{"formula": "sodium fluoride (100)/lutetium niobate (010) heterojunction", "xc": "r2SCAN+rVV10 with HSE06 band edges", "valence offset (film less substrate) [eV]": -2.22, "conduction offset (film less substrate) [eV]": 1.41}
{"formula": "cadmium diphosphide (010)/GeAsSe(001) heterojunction", "xc": "r2SCAN+rVV10 with HSE06 band edges", "valence offset (film less substrate) [eV]": 1.74, "conduction offset (film less substrate) [eV]": 1.58}
{"formula": "LiC₉", "sg": "P6/mmm, No. 191", "xc": "r2SCAN", "bulk modulus [GPa]": 149}
{"formula": "indium(101)/1L-InSe contact", "xc": "r2SCAN+rVV10", "unrelaxed work of separation [J/m²]": 0.355, "spacing [Å]": 3.21, "work function of the contact [eV]": 3.93, "change of vacuum level on adding the sheet [eV]": 0.320}
{"formula": "P63/mmc TaS2(0001) on Cmc21 WP2(111)", "xc": "r2SCAN+rVV10", "work of separation [J/m²]": 1.07, "shortest distance across [Å]": 2.16, "contact potential [eV]": 1.49}
{"formula": "platinum(100) contact to monoclinic gallium oxide (100), coincidence cell 2", "xc": "r2SCAN+rVV10 with HSE06 band edges", "remark": "this method failed a lab check: a barrier's change between two metals on one substrate", "electron barrier [eV]": 0.949, "hole barrier [eV]": 3.22, "experiment": "Pt on Ga2O3 (β): Schottky barrier for electrons 1.15 eV (1e+16 carriers per cm³, n-type, ideality factor 1.0, I-V and C-V)"}
{"formula": "hexagonal cadmium sulfide (101̄0)/RbYS₂(0001)", "xc": "r2SCAN+rVV10", "work of separation [J/m²]": 0.304, "shortest distance across [Å]": 3.52, "interface dipole [eV]": 2.40}
{"formula": "In0.1875Ga0.8125As0.3125Sb0.6875/In0.1875Al0.8125As0.125Sb0.875 on InAs(001)", "xc": "HSE06+SOC", "electron barrier from the first layer into the second [eV]": 0.771, "hole barrier from the first layer into the second [eV]": 0.261, "calculated first layer's gap [eV]": 0.340, "calculated second layer's gap [eV]": 1.37}
{"formula": "Ti₄Re₂Co₃Be", "sg": "P4/mmm, No. 123", "xc": "r2SCAN", "largest atomic moment [μB]": 1.19, "magnetisation [T]": 0.00, "size of the spin polarisation at Fermi level [%]": 0.00, "lead of parallel spins over the best other order [meV per magnetic atom]": -48}
{"formula": "Fm-3m Ar(100) on Cmc21 BaZnF4(110), fit 2", "xc": "r2SCAN+rVV10", "work of separation [J/m²]": 0.113, "shortest distance across [Å]": 3.18, "interface dipole [eV]": -0.237}
{"formula": "sodium fluoride (100)/tungsten disulfide (0001), coincidence cell 2", "xc": "r2SCAN+rVV10", "work of separation [J/m²]": 0.254, "shortest distance across [Å]": 3.01, "interface dipole [eV]": -0.448}
{"formula": "TaCoSi", "sg": "Pnma, No. 62", "case": "(210) facet, no spin", "xc": "PBEsol", "work function [eV]": 4.72}
{"formula": "YCo2Si2", "sg": "I4/mmm", "case": "partner: Mg(0001)", "xc": "r2SCAN+rVV10", "work of adhesion to Mg(0001) by r2SCAN+rVV10 [J/m²]": 1.89, "wetting ratio with Mg(0001) by r2SCAN+rVV10": 1.34}
{"formula": "Ti₂GaC(0001)/indium fluoride (101̄4), coincidence cell 2", "xc": "r2SCAN+rVV10", "shortest distance across [Å]": 2.10, "interface dipole [eV]": -1.16}
{"formula": "sodium bromide (100)/NbRuSb(110)", "xc": "r2SCAN+rVV10", "work of separation [J/m²]": 0.532, "shortest distance across [Å]": 2.84, "interface dipole [eV]": -1.76}
{"formula": "Ru₃ZnGaAl", "sg": "P4mm, No. 99", "xc": "r2SCAN", "magnetic moment [μB/atom]": 0.00}
{"formula": "junction between strontium titanate and strontium germanate on La₀.₅Y₀.₅GaO₃(001)", "xc": "a dielectric-dependent hybrid+SOC", "hole barrier from the first layer into the second [eV]": 0.125, "calculated first layer's gap [eV]": 3.57, "calculated second layer's gap [eV]": 2.39}
{"formula": "Sc₄Bi₃Te", "sg": "Cmmm, No. 65", "xc": "r2SCAN+rVV10", "density [g/cm³]": 7.36, "energy above competing phases [meV/atom]": 13, "cohesive energy [eV/atom]": 4.36, "states at Fermi level [per eV per atom]": 0.31}
{"formula": "yttrium orthoaluminate (100)/magnesium titanate (101̄4) heterojunction", "xc": "r2SCAN+rVV10 with HSE06 band edges", "valence offset (film less substrate) [eV]": 0.585, "conduction offset (film less substrate) [eV]": 2.67}
{"formula": "alpha-tungsten trioxide", "sg": "P4/nmm, No. 129", "xc": "r2SCAN", "density [g/cm³]": 6.90, "energy above competing phases [meV/atom]": 10, "cohesive energy [eV/atom]": 6.43, "experiment": "WO3 (P21/c): density 7.16 g/cm³ (specific gravity), cohesive energy 2439.8 kJ/mol, or 6.3217 eV per atom (standard enthalpy of atomisation at 298 K)"}
{"formula": "YCuIn", "sg": "P6̄2m, No. 189", "case": "(202̄1) facet", "xc": "r2SCAN", "surface energy [J/m2]": 1.28}
{"formula": "Ti₃AlN", "sg": "Pm3̄m, No. 221", "xc": "r2SCAN", "density [g/cm³]": 4.41, "energy above competing phases [meV/atom]": 54, "cohesive energy [eV/atom]": 5.52, "states at Fermi level [per eV per atom]": 0.78}
{"formula": "Ta₅Ga₃N", "sg": "P6₃/mcm, No. 193", "xc": "r2SCAN", "shear modulus [GPa]": 130, "Young's modulus [GPa]": 325}
{"formula": "tantalum disulfide (0001) contact to strontium selenide (100)", "xc": "r2SCAN+rVV10 with HSE06 band edges", "remark": "this method failed a lab check: a barrier's change between two metals on one substrate", "electron barrier [eV]": 2.77, "hole barrier [eV]": 0.173}